Calculated properties

Crystal, Case, Functional, Remark, Result
hydroxylated α-Al₂O₃(0001) surface with 15.3 bridging OH groups per nm², "C atom (in C10H24MoN3; bonded to 3 H and C; one of 6 alike) of the adsorbed product of the step O-H* + Mo(NtBu)2(NMe2)2 → O-Mo(NtBu)2(NMe2)* + HNMe2, coverage 0.73 per nm²", r2SCAN ΔSCF on r2SCAN+rVV10 geometries, not checked against measurements; the product may have lower forms, core-level C 1s binding-energy shift (relative to C bonded to 3 H and C in gaseous Mo(NtBu)2(NMe2)2) -0.58 eV; initial-state part of the C 1s shift (relative to C bonded to 3 H and C in gaseous Mo(NtBu)2(NMe2)2) 0.14 eV; final-state (screening) part of the C 1s shift (relative to C bonded to 3 H and C in gaseous Mo(NtBu)2(NMe2)2) -0.72 eV
clean Ru(0001), "C atom (bonded to 3 H and Si; C-Si 1.86 Å; one of 2 alike) of intact adsorbed SiHMe3, coverage 0.99 per nm²", r2SCAN ΔSCF on r2SCAN+rVV10 geometries, "not checked against measurements; at best metastable, as a reacted form is lower", "core-level C 1s binding-energy shift (relative to C bonded to 3 H and Si in gaseous SiHMe3, after adding the adsorbate-free surface's work function) -0.94 eV; initial-state part of the C 1s shift (relative to C bonded to 3 H and Si in gaseous SiHMe3, after adding the adsorbate-free surface's work function) 0.73 eV; final-state (screening) part of the C 1s shift (relative to C bonded to 3 H and Si in gaseous SiHMe3, after adding the adsorbate-free surface's work function) -1.67 eV"